Simulation summary

| compound | space group | system | method | density of states within about 0.2 eV of the Fermi energy [states/eV per atom] |
|---|---|---|---|---|
| GaSe2Y3(010) surface | Immm | 8.6 Å thin film | r²SCAN | 0.342 |
| CN2VZr2 | Imm2 | - | PBEsol | 0.495 |